Ta3Nb8 intermetallic (C2/m, No. 12), (001) face, 18.6 Å slab / PBEsol / workfunction 3.9 eV
indium selenide (In5Se8) (I-4m2, No. 119) / HSE06 (remark: doubtful: the cells may differ in a second way, such as a distortion that only some of them made, so their differences needn't come from the stated change) / density of states within about 0.4 eV of the Fermi energy 0.552 states/eV per atom
LaRhSiN(100) slab (P4/nmm, No. 129), 7.9 Å slab / LDA (remark: doubtful: it includes the strain energy of another functional's geometry) / surface energy 1.7 J/m²
potassium sodium gold carbide (KNa2Au3C6) (C2/m, No. 12) / PBEsol / enthalpy of formation 0.3 eV/atom
barium lanthanum oxide (Ba3LaO4) (C2/m, No. 12), (010) face, 9.4 Å slab / HISS / density of states within about 0.2 eV of the Fermi energy 0.309 states/eV per atom
zinc tin sulfide (Zn2SnS4) (P-42m, No. 111) / PBEsol / electron band mass 0.20 m₀
zirconium gallium selenide (ZrGaSe) (P4/nmm, No. 129), (100) face, 3.7 Å slab / PBEsol / workfunction 4.6 eV
cubic Laves phase TiCo2 / SCAN+rVV10 / density of states within about 0.4 eV of the Fermi energy 1.283 states/eV per atom
Ca6Pt5Au intermetallic (Immm, No. 71) / r²SCAN / density of states within about 0.4 eV of the Fermi energy 0.214 states/eV per atom
Pb3Sn2S5 (C2/m), (100) surface, 10.6 Å film / r²SCAN / conduction band minimum below the vacuum level 4.6 eV
Sc4CuTe (P21/m), S substituting for Te, 1 in 4 / LDA / density of states within about 0.4 eV of the Fermi energy 1.149 states/eV per atom
Fe4Al3 (I4/mmm), (001) surface, 9.8 Å film / r²SCAN / density of states within about 0.2 eV of the Fermi energy 0.299 states/eV per atom / largest local magnetic moment (spin contribution) 2.615 μ_B